Calculated properties

formula	space group	system	method	remark	result
C1 Nb2 O2 Se1	No. 4	-	DFT-PBEsol	-	smallest interatomic separation 1.896 Å
CuSe	P63/mmc	(10-10) surface, 13.4 Å film	DFT (LDA)	-	density of states within about 0.2 eV of the Fermi energy 0.687 states/eV per atom
C2 Hf1 N3 Nb2 Ti2	No. 44	-	DFT-PBEsol	-	atomic volume 10 Å3/atom
Pt1 Y2 Zn1	No. 123	-	DFT-r2SCAN	-	density of states within about 0.2 eV of the Fermi energy 0.530 states/eV per atom; mean carrier speed at the Fermi energy 5.144 10⁵ m/s
Hf1 O8 Ti1 Zr2	No. 21	Sb substituting for Zr, site fraction 1/6	HSE03	-	computed largest E$_{g}$ near the Fermi energy 3.461 eV; computed energy gap between occupied and unoccupied states 0.645 eV; net spin magnetisation per cell 1 μ_B; largest atomic spin magnetic moment 0.189 μ_B
N3 Nb2 Ta1	No. 187	-	DFT-PBEsol	-	a-axis length 2.930 Å; cell length c 8.584 Å
As3 Ga2 In2 Sb1	No. 160	-	DFT-PBE	-	a-axis length 4.308 Å; cell length c 42.25 Å
Bi2 La1(1 1 0) surface	No. 64	4.6 Å thick film	PET-MAD-S 1.6 (machine-learned potential)	-	γ$_{surf}$ 0.4 J/m²
Cd2 O8 Sn3(1 1 0) surface	No. 12	10.9 Å thick film	DFT-PBE	-	γ$_{surf}$ 0.9 J/m²
La1 O4 Sb1	No. 60	-	r2SCAN+D3(BJ)	-	computed VBM–CBM gap 3.9 eV
ordered Hf$_{0.5}$Ti$_{0.5}$O$_{2}$	No. 119	vanadium substituting for Ti, site fraction 1/5	DFT-PBEsol	-	energy of substitution 2.7 eV
Ge1 Sb2 Te4	No. 160	-	HSE06@PBE	doubtful	computed largest E$_{g}$ near the Fermi energy 0.379 eV; computed energy gap between occupied and unoccupied states 0.379 eV
Al1 Cu2 In1 O4(11$\bar{2}$0) surface	No. 164	7.8 Å thick film	DFT-PBE	-	ionization potential (IP) 4.5 eV
O6 Pb2 Ti1 Zr1	No. 99	neutral Pb-site vacancy (site 1 of 2), relative to the pure elements, supercell of 30 atoms	DFT-r2SCAN	doubtful: it includes the strain energy of another functional's geometry	defect formation enthalpy ΔH$_{f}$ 4.9 eV
Bi2 Se4 Zn1	-	atomically thin sheet	DFT-PBE	-	CBM depth below vacuum 4.7 eV
In2 Mg1 S4	No. 141	Br substituting for S, site fraction 1/16	DFT-PBEsol	-	a-axis length 7.665 Å; cell length c 10.75 Å; average bond length at the dopant site (4 nearest neighbors) 2.880 Å; volume change per atom 1.709 %